Simulation summary

HSE06 run on ordered In₀.₂₅Al₀.₇₅P in No. 215, Br at the P position, an ordered alloy finished: shortest Br–Al separation, defect charge +2 = 2.70 Å, Br dopant offset from the lattice site at q = +2 = 0.01 Å, shortest Br–Al separation, defect charge +1 = 2.65 Å, Br dopant offset from the lattice site at q = +1 = 0.00 Å, shortest Br–Al separation, defect charge 0 = 2.44 Å, Br dopant offset from the lattice site at q = 0 = 0.94 Å